Computed values

wurtzite GaAs, point defect Ge_Ga, 1-in-24 replacement by DFT (LDA) (remark: doubtful) → substitution energy 1.22 eV
Mg₃P₂ (space group P-3m1), (11-20) facet, film thickness 6.2 Å by PBEsol+D3 (remark: doubtful: it includes the strain energy of another functional's geometry) → surface energy 1.26 J/m^2
LiSiNO (space group Pca21), (100) surface, 7.9 Å film by DFT (r2SCAN) → computed direct band gap 4.117 eV
LaIrSi₃ (space group I4mm), point defect Laᵢ⁰, 25-atom supercell by DFT (r2SCAN) → DOS within ~0.4 eV of EF 0.320 states/eV per atom